{"compound": "monoclinic Al2Ga2N3Sb", "space_group": "Pm", "system": "neutral Sb-on-Ga antisite (next to 1 N), 32-atom cell", "method": "r2SCAN", "electronic density of states near the Fermi level (within about 0.4 eV) [states/eV per atom]": 0.105}
{"compound": "cubic Heusler GeMn3", "space_group": "Fm-3m", "method": "PW91", "remark": "doubtful", "electronic density of states near the Fermi level (within about 0.4 eV) [states/eV per atom]": 0.741, "spin polarization near E_F [%]": 78.33, "maximum atom-resolved spin moment [μB]": 2.508, "lab value": "GeMn3 (hexagonal, P63/mmc): ordered moment = 2 μB (for Mn, neutron diffraction)"}
{"compound": "hexagonal NbS4W", "space_group": "P-6m2", "system": "P-on-S substitution (next to 3 W), 25% P", "method": "r2SCAN+rVV10", "electronic density of states near the Fermi level (within about 0.4 eV) [states/eV per atom]": 0.138}
{"compound": "VTiSi2", "space_group": "Cmmm", "system": "Y substituting for V, 1 in 8", "method": "PBEsol", "electronic density of states near the Fermi level (within about 0.4 eV) [states/eV per atom]": 0.716}